First-principles data

## B2 nickel monoaluminide
PBEsol results
density of states within about 0.2 eV of the Fermi energy: 0.414 states/eV per atom
⟨vF⟩: 7.344 10⁵ m/s

## NaCdO2 in R-3m
LAK results
density of states within about 0.2 eV of the Fermi energy: 1.347 states/eV per atom
⟨vF⟩: 1.149 10⁵ m/s

## Nb2BAs in P6_3/mmc
PBE results
density of states within about 0.2 eV of the Fermi energy: 0.310 states/eV per atom

## Ru2Ni in Fm-3m
revPBE results
density of states within about 0.2 eV of the Fermi energy: 1.750 states/eV per atom
⟨vF⟩: 3.256 10⁵ m/s